When a Ga vacancy adjacent to the F interstitial in alpha-GaN (charge -1, spin 1/2, about C1 symmetry, nucleus: F with 1 N at 1.44 Å, part of the defect, 2.51 Å from the atom with the most spin) is calculated with HSE06 (remark: in a test radical the isotropic part was over 25% off the all-electron value), the isotropic ¹⁹F hyperfine coupling constant is 80.5 MHz and the anisotropic ¹⁹F hyperfine constant b (A∥ = a + 2b) is 36.3 MHz.

We ran RPBE//r2SCAN+rVV10 on AlN(10-10), with one NH2 on each top Al and one H on each top N, after replacing 2.2 NH2 per nm² by F (0.93 nm^2 surface supercell) and found that its modification-induced vacuum level shift, measured against the potential deep inside the slab is 0.58 eV.

When an O atom (bonded to 3 Ir of the surface) of adsorbed atomic O on adsorbate-free Ir(111) (surface coverage 0.98 nm⁻²) is calculated with r2SCAN+rVV10, the O–Ir bond length to the surface is 2.03 Å and the vertical offset Δz from the highest non-H atom of the pre-adsorption surface is 1.3 Å.

We ran PBE0-D3(BJ)//ωB97X-D3(BJ) on the gas-phase dissociation SiMe2(iBu) → SiMe(iBu) + CH3 (remark: not checked against measurements) and found that its energy required to break the bond at T = 0 K is 2.81 eV.

We ran transition-state theory on ωB97M-V//r2SCAN+rVV10 on bis(cyclopentadienyl)ruthenium adsorbed on a full inhibitor layer of (dimethylamino)trimethylsilane (bound by SiMe3(NMe2) + H* → SiC3H9* + C2H7N; 2.8 per nm²), less one molecule per cell, on amorphous SiO2 with 4.1×10¹⁴ OH/cm² (at a gas pressure of 10 Pa, in a 1.45 nm² simulation cell) (remark: not checked against measurements; one patch of a glass that a learned potential made; the slab has a lower form; with estimated vibrations) and found that its log10 θ_mol,eq (fractional, non-reactive) at 250 °C is -5.8.

We ran transition-state theory on ωB97M-V//r2SCAN+rVV10 on the reaction [C5H13O2Si]* + HfCp(NMe2)3 → NMe2* + [C5H13O2Si]Hf(C5H5)(NMe2)2* (HfCp(NMe2)3 = (cyclopentadienyl)tris(dimethylamido)hafnium) at a full inhibitor layer of trimethoxy(propyl)silane (bound by Si(nPr)(OMe)3 + H* → SiC5H13O2* + CH4O; 2.5 per nm²) on amorphous HfO2 with 6.7 OH per nm² (1.19 nm² cell, gas at 10 Pa) (remark: not checked against measurements; from a constrained structure, not a true saddle; one patch of a glass that a learned potential made; the final products' energy is unknown; with estimated vibrations) and found that its log10 of the site-normalized net reaction rate in s⁻¹ at 150 °C, with competing channels neglected is -31.1, its log10 of the site-normalized net reaction rate in s⁻¹ at 250 °C, with competing channels neglected is -26.5 and its log10 of the site-normalized net reaction rate in s⁻¹ at 350 °C, with competing channels neglected is -23.4.

We ran RPBE on Ga diffusion along the Σ7 (321)[-111] symmetric tilt grain boundary in fcc Al (remark: the same calculation in r2SCAN missed its lab check) and found that its energy change on segregation from the lowest-energy site in bulk Al (negative if energetically favourable) is -0.18 eV.

We ran ωB97M-V/C-PCM//B3LYP-D4 on the aqueous cleavage of the Si-O bond of Si(OSiH3)(OH)2-OSiH3 (a cluster model of SiO2) by water (helped by H2SO4) (3 further explicit waters, etchant at 1 mol/L, its parts already together, associative path) (remark: this method missed its lab check) and found that its largest free energy barrier at 25 °C measured from the reactants or any preceding minimum is 72.2 kJ mol⁻¹ and its log₁₀(k_TST/s⁻¹) per bond (25 °C, [preassociated etchant] = 1 M) is 0.1.

When the gas-phase abstraction reaction of H atoms with Ti(CH3)Cl3 to give Ti(CH3)Cl2 and HCl is calculated with transition-state theory with Eckart tunneling on PW6B95-D3(BJ)//ωB97X-D3(BJ) (remark: not checked against measurements; a far lower saddle may exist), the log10 k at 100 °C (high-pressure limit, k in cm³ molecule⁻¹ s⁻¹) is -10.9, the log10 k at 200 °C (high-pressure limit, k in cm³ molecule⁻¹ s⁻¹) is -10.7, the log10 k at 300 °C (high-pressure limit, k in cm³ molecule⁻¹ s⁻¹) is -10.6 and the log10 k at 400 °C (high-pressure limit, k in cm³ molecule⁻¹ s⁻¹) is -10.5.

When a surface Co atom (bonded to 9 Co, and to O of the adsorbate; 0.1 Å above the adsorbate-free surface's top heavy atom; one of 2 alike) beside intact adsorbed MeCHO on adsorbate-free Co(0001) (surface coverage 1.19 nm⁻²) is calculated with RPBE ΔSCF on r2SCAN+rVV10 geometries (remark: about the mean of a spin-split line), the XPS chemical shift of Co 2p3/2 from the substrate component is -0.15 eV.

When gaseous Pd(allyl)(NH2)⁺ (cation of: (allyl)(amido)palladium) is calculated with ωB97M-V//ωB97X-D3(BJ), the spin multiplicity of the ground state is 2.

When a Co substitutional in Cu in Fm-3m, No. 225 is calculated with r²SCAN, the Bader charge on Co is 0.20 e, the local magnetic moment on Co is 1.83 μ_B, the defect relaxation volume is 0.5 Å^3 and the shortest Co-Cu interatomic distance is 2.53 Å.

We ran r2SCAN+rVV10 on a freestanding (101)-oriented tetragonal ZrO2 (P42/nmc) thin film with a thickness of 6 cation layers (indexed on a 3.6 × 3.6 × 5.2 Å cell, bare, doped with 1 Ge for Zr per 45 Å² cell, dopants in the outermost cation layer) (remark: not checked against measurements) and found that its solution energy (rutile GeO2 consumed, monoclinic ZrO2 formed) is 0.313 eV per Ge and its vacuum-level offset of the doped film minus that of the undoped film (dopant-side face relative to the opposite face) is 0.01 eV.

We ran LC-ωPBE-D3(BJ)/SMD//B3LYP-D4 with no outer waters and a literature proton hydration energy on the aqueous equilibrium [Cu(OH)2(H2O)3] ⇌ [Cu(OH)3(H2O)]⁻ + H2O + H⁺ (remark: the same calculation in ωB97M-V/SMD missed its lab check; the method's mean absolute error on like measurements is 4.1 log units) and found that its negative base-10 logarithm of the acid dissociation constant at 25 °C is 11.3.

When the reaction Ru(tmm)(CO)3 → Ru(tmm)(CO)2* + CO* (Ru(tmm)(CO)3 = tricarbonyl(trimethylenemethane)ruthenium) at a full inhibitor layer of acetylacetone (enol) (bound by Hacac → C5H7O2* + ½ H2; 2.5 per nm²), less one molecule per cell, on bare Ru(0001) (1.57 nm² cell) is calculated with optB88-vdW//r2SCAN+rVV10 (remark: not checked against measurements; the top may be a constrained point on the way into the layer), the E_TS − E(separated reactants) is 0.04 eV and the E_TS(inhibited) − E_TS(uninhibited), each at its best site is 3.19 eV.

We ran LAK on r2SCAN geometries on an O atom (bonded to 3 In and 1 Ga; 2.88 Å from the defect) at interstitial H (charge -1; as a hydroxyl; nearest metals Ga at 2.3 Å, Ga at 2.4 Å, Ga at 2.5 Å, In at 2.5 Å and In at 2.8 Å) in amorphous phase of In-Ga-Zn-O with 2:3:1 cation stoichiometry (remark: such values missed their lab check; a learned potential made the glass; it may ionize in a larger cell; metals trap two of the electrons, and in HSE06 such forms are almost never as stable as charge +1; the sign means little, as η is near 1) and found that its ¹⁷O QCC (C_Q) is -2.72 MHz.